Within DFT (r2SCAN), an O atom (neighbours In at 2.06 Å (which has 5 O), In at 2.17 Å (6 O), In at 2.20 Å (5 O), In at 2.27 Å (5 O); 2.39 Å from the defect) at an O vacancy holding one H (charge +1; as H on metal; the missing O was bonded to 4 In; nearest metals In at 1.9 Å, In at 2.1 Å, In at 2.4 Å, In at 2.6 Å and In at 3.3 Å) in amorphous In-Zn mixed oxide with a molar In-to-Zn ratio of 2:1 (remark: not checked against measurements; a learned potential made the glass; without the cell's charged background, about 0.2 eV higher per unit of positive charge; with the core hole its sign may differ) is found to have an O 1s BE shift (initial state only) vs. mean O BE of the defect-free film of 0.42 eV and an initial-state O 1s core-level binding energy shift relative to the same atom in the defect-free structure of 0.44 eV.
the reaction Ru(EtCp)2* → Ru(cyclo[C(CHCH3)CHCHCHCH])(EtCp)* + H* on Ru(10-11) was studied in harmonic transition-state theory on r2SCAN+rVV10//rev-vdW-DF2 (remark: the same calculation in rev-vdW-DF2 missed its lab check on barriers; an adsorbate's ring lies on the surface, and has nearly left its metal), where its log10 of the site-normalized backward rate constant in s⁻¹ at unit coverages, 300 °C equals -17.4.
Within DD-RSH-CAM, Pt on Al's site in GaAlSb2 (P-4m2) (an ordered alloy) (remark: a further charge may be stable) is found to have a maximum stable charge state of 0.00 e.
a Sn monomer on bare TaC(100) was studied in rev-vdW-DF2 (remark: the same calculation in r2SCAN+rVV10 missed its lab check on barriers), where its surface migration energy by the hopping mechanism, easiest direction equals 0.551 eV.
Within PBE0-D3(BJ) on r2SCAN+rVV10 geometries, the reaction Si-N + HBr → Si-Br + H-N of one molecule with one Si-N bond in amorphous Hf2Si2O5N2 (at one 1.69 Å bond picked for a low transition state, with the attacked Si bonded to 3 O and 1 N, and the leaving N to 1 Si and 3 Hf at angles of 95°, 97° and 138° to the bond) (remark: the same calculation in r2SCAN+rVV10 missed its lab check on reaction energies; a learned potential made the glass; the search is unsure in glasses with a metal; the molecule splits at another bond first; the attacked bond doesn't fully break) is found to have an overall reaction energy from the free gas molecule and guest-free glass to the product (negative if downhill) of -0.06 eV.
Within hybrid DFT (HSE06), a regular Si-Si bond with added NH near the interface of SiO2 on Si0.5Ge0.5(001) strained to Si (in the Si0.5Ge0.5, 1.6 Å away from interface 1) (remark: one site in one model; shallow levels aren't counted; a lower structure may be missing) is found to have a q (E_VBM ≤ EF ≤ E_CBM, Si0.5Ge0.5) of 0.00 e.
an extra Rh atom in amorphous Ta2O5 (charge -1, Fermi level at mid-gap, mean over cells' lowest sites) was studied in DFT (r2SCAN) (remark: not checked against measurements; a learned potential made the glass), where its solution energy with respect to elemental bulk Rh equals 3.12 eV and its dissolution energy with respect to a free Rh atom equals -2.29 eV.
gaseous Me2C=CH2 (name: isobutene) was studied in G0W0@ωB97X-D3(BJ)//ωB97X-D3(BJ) (remark: not checked against measurements), where its BE of occupied level 9 (levels counted from the highest, degeneracies grouped) equals 22.2 eV, its BE of occupied level 10 (levels counted from the highest, degeneracies grouped) equals 22.7 eV and its BE of occupied level 11 (levels counted from the highest, degeneracies grouped) equals 25.6 eV.